DFT results

Compound, Symmetry, Case, Method, Resistivity from phonons at 300 K (in the basal plane) [μΩ cm], Resistivity from phonons at 300 K (along c) [μΩ cm], Electron-phonon coupling constant λ, Electrons' mean free path at 300 K [nm]
Ca2Pd3Cu, R-3m, on the lattice of Ca2Pd3Ag, DFT (PBEsol), 13.96, 9.841, 0.180, 13.50